DFT results

Calculations on the etch step (*NH)2(*O)Si(OH) + HF(g) + HF(g) → (*NH)2(*O)SiF + HF(g) + H2O(g) (HF replacing OH, with a second HF as the proton's relay) on amorphous Si$_{2}$N$_{2}$O surface with 1.7 NH$_{2}$/nm², 3.4 OH/nm² and 3.4 NH/nm² (at the Si that starts bonded to O at 1.62, O at 1.66, N at 1.70 and N at 1.73 Å, whose 1.62 Å bond breaks, 1.18 nm² cell) with RPBE//r2SCAN+rVV10 (remark: not checked against measurements; its edge-sharing tetrahedra may be unusually reactive; one patch of a glass that a learned potential made; one site of one small amorphous model; the surface is metastable, as it has a lower form) yield a net energy change from isolated reactants to isolated products of -0.38 eV, a ΔE$_{rxn}$ from isolated reactants to adsorbed products (before desorption) of -0.63 eV and a combined desorption energy of the two volatile products of 0.25 eV.

With r²SCAN, we obtain for Ce_Ga-doped α-Ga$_{2}$O$_{3}$ (R-3c) at 6.25% Ga-site occupancy (2.6×10^21 cm^-3) (periodic array of neutral dopants, at the undoped r2SCAN lattice, no spin-orbit coupling) (remark: not checked against measurements; dopant states pin the Fermi level, so the carrier count is an estimate) a net magnetisation per impurity atom of 0.92 μ_B, a local spin moment m_Ce of 0.82 μ_B and a magnetic moment on the atoms neighboring Ce of -0.03 μ_B.

Calculations on a beryllium–magnesium defect pair (Be$_\text{B}$–Mg$_\text{B}$) in c-BN (charge -1, spin 1/2, about Cs symmetry, nucleus: B with 4 N at 1.53 to 1.57 Å, 2.75 Å from the atom with the most spin, mean of 2 alike) with HSE06 yield a ¹¹B quadrupolar coupling constant C$_{Q}$ of -0.39 MHz, a η$_{Q}$ of 0.53, a net unpaired spin inside the atomic Voronoi polyhedron of -0.004 electrons, a site-projected net spin of s character (PAW sphere) of -0.001 electrons and an atomic p spin population ρ$_{p}$ (PAW sphere) of -0.004 electrons.

With HISS, we obtain for a vacancy on the sulfur sublattice in zinc-blende ZnS (net spin 1 μB at charge -1 and 0 μB at charge -2) (remark: such values missed their lab check) an emission FWHM at 0 K for hole capture in charge state -2 of 0.27 eV.

With r2SCAN with half a core hole, we obtain for an O atom (of a hydroxyl; neighbours Zn at 2.11 Å (which has 4 O), In at 2.28 Å (6 O), In at 2.37 Å (6 O); H at 0.975 Å; 0.97 Å from the defect) at interstitial H (charge +1; as a hydroxyl; nearest metals Zn at 2.5 Å, Zn at 2.5 Å, In at 2.8 Å, In at 2.8 Å and Ga at 2.9 Å) in a-InGaZnO$_{4}$ at a low density of 5.24 g/cm³ (1 eV broadening, energy scale calibrated to ZnO's measured peak) (remark: such values missed their lab check; a learned potential made the glass; includes a lasting rearrangement of the glass) a photon energy at which the O K-edge absorption cross section first reaches 0.25 Mb of 533.40 eV, an O K-edge absorption centroid position in the 528–548 eV window of 539.58 eV, an O K-edge XAS peak position (1st of 2 peaks) of 536.8 eV and a position of the 2nd of 2 oxygen K-edge absorption peaks of 538.9 eV.

Calculations on diffusion of Cl along the Σ9 (221)[1$\bar{1}$0] symmetric tilt grain boundary of fcc Ir with r²SCAN (remark: this method missed its lab check) yield a segregation energy relative to the most stable site in bulk Ir (negative = favourable) of -1.66 eV.

Calculations on a Ge vacancy near the SiO$_{2}$/relaxed Si$_{0.25}$Ge$_{0.75}$(001) interface (9.0 Å into the Si0.25Ge0.75 from interface 2, at a site bonded to 3 Ge + 1 Si) with HSE06 (remark: one site in one model; one charge is only metastable; not converged with the cell's size; this method missed its lab check) yield a vertical charge transition level above the Si$_{0.25}$Ge$_{0.75}$ VBM (charge -3 → -4) of 1.36 eV, a Franck-Condon relaxation energy in charge state -4 after the vertical transition from -3 of 0.17 eV, a vertical charge transition level above the Si$_{0.25}$Ge$_{0.75}$ VBM (charge -4 → -3) of 1.10 eV, a Franck-Condon relaxation energy in charge state -3 after the vertical transition from -4 of 0.10 eV and a ΔQ = (Σ m$_{i}$ ΔR_i²)^½ between charge states -3 and -4 of 2.5 amu^½ Å.

With optB88-vdW//rev-vdW-DF2, we obtain for NO adsorbed on a silicon-terminated CoSi$_{2}$(111) slab precovered with 5.4 nitrogen atoms per nm² (1.12 nm² cell) (remark: the same calculation in rev-vdW-DF2 missed its lab check on clean surfaces; the surface itself rearranges; the layer rearranges into a higher form than its reference, and a lower one may exist; the layer has a lower arrangement that the search missed; may include a further rebuilding of the surface; the layer is metastable) an E$_{ad}$ (negative = bound) of -2.51 eV.